Calculations on a Si atom (bonded to H, and to 3 W of the surface) of intact adsorbed Si2H6 on W(110) (clean surface) (θ = 0.88 nm⁻²) with RPBE ΔSCF on r2SCAN+rVV10 geometries (remark: not checked against measurements; partly dissociated, with a bond stretched by over 18%; at best metastable, as a reacted form is lower) yield a work-function-corrected Si 2p3/2 BE shift (adsorbate-free surface Φ added) relative to Si bonded to 3 H and Si in gas-phase Si₂H₆ of -1.90 eV.
With HSE06 ΔSCF on r2SCAN+rVV10 geometries, we obtain for a Si atom (bonded to 3 H and N) of intact adsorbed SiH3(NiPr2) on bare anatase TiO2(101) (coverage 0.86 per nm²) (remark: not checked against measurements) a Si 2p3/2 XPS chemical shift vs. the Si atom bonded to 3 H and N in the free SiH₃(NiPr₂) molecule of -0.08 eV.
With HSE06 ΔSCF on r2SCAN+rVV10 geometries, we obtain for a Si atom (in C2H10N3Si; bonded to H and 2 N, and to N of the surface) of the adsorbed product of the step N-SiH(NMe2)2* + N2H4 → N-SiH(NMe2)(NHNH2)* + HNMe2 (earlier: SiH(NMe2)3 binds at N-H and loses NMe2 as HNMe2) on (0001)-oriented β-Si₃N₄ with surface concentrations of 6.0 × 10¹⁴ NH₂/cm² and 6.0 × 10¹⁴ NH/cm² (θ = 0.67 nm⁻²) (remark: not checked against measurements; the product may have lower forms) a Si 2p3/2 BE shift relative to Si bonded to H and 3 N in gaseous SiH(NMe2)3 of -1.03 eV.
With r2SCAN ΔSCF on r2SCAN+rVV10 geometries, we obtain for a Si atom (in C3H9O5Si; bonded to 3 O, and to O of the surface) of the adsorbed product of the step O-SiMe(OMe)2* + O3 → O-Si(OMe)2(OOOMe)* (earlier: SiMe(OMe)3 binds at O-H and loses OMe as MeOH) on silanol-terminated SiO₂ (α-cristobalite, (101) face) with 4.9 single ≡Si–OH sites per nm² (θ = 0.61 nm⁻²) (remark: not checked against measurements; the product may have lower forms) a core-level Si 2p3/2 binding-energy shift (relative to Si bonded to 3 O and C in gaseous SiMe(OMe)3) of 1.27 eV, an initial-state part of the Si 2p3/2 shift (relative to Si bonded to 3 O and C in gaseous SiMe(OMe)3) of 1.90 eV and a final-state (screening) part of the Si 2p3/2 shift (relative to Si bonded to 3 O and C in gaseous SiMe(OMe)3) of -0.63 eV.